Cu1 La4 Zn1(110) (space group P4/mmm), 5.2 Å thick layer | r²SCAN | electron work function 2.87 eV
Ag1 In1 Sr1 Zn2(100) (space group Imm2), 8.6 Å thick layer | r²SCAN | electron work function 3.42 eV